Computed values

## wurtzite silicon carbide, neutral F in an interstitial position (F_i), Si-rich case, periodic cell with 48 atoms
DFT-PBEsol results
formation energy: 1.9 eV

## 1H-CaAlSi, (11-20) face, 12.6 Å thick film
DFT-PBE results
density of states within about 0.2 eV of the Fermi level: 0.399 states/eV per atom